DFT results

We ran HSE on CsKNa₂Se₂ (P4mm) and found that its theoretical density is 3.269 g/cm3, its average nearest-neighbor distance ⟨dNN⟩ is 3.152 Å, its unit cell dimension a is 4.890 Å, its c is 7.984 Å and its average distance from the Se site to its 4 nearest neighbors is 2.944 Å.
We ran r²SCAN on Cs2AlGaF8 (I4/mmm) and found that its theoretical density is 4.574 g/cm3, its average nearest-neighbor distance ⟨dNN⟩ is 2.019 Å, its unit cell dimension a is 5.374 Å, its c is 12.93 Å, its average distance from Al to its 6 nearest neighbors is 1.823 Å and its average distance from Ga to its 6 nearest neighbors is 1.904 Å.
When Ca₃AlGa₂Si₂NbO₁₄ (C2) is calculated with r²SCAN, the theoretical density is 3.920 g/cm3, the average nearest-neighbor distance ⟨dNN⟩ is 1.806 Å, the unit cell dimension a is 13.99 Å, the b is 8.062 Å, the c is 4.956 Å and the conventional unit cell angle β is 90.46 deg.
We ran HSE on NaAlHf₂O₆ (R3) and found that its theoretical density is 7.271 g/cm3, its average nearest-neighbor distance ⟨dNN⟩ is 1.985 Å, its unit cell dimension a is 5.274 Å, its c is 14.30 Å and its average distance from Hf to its 6 nearest neighbors is 2.096 Å.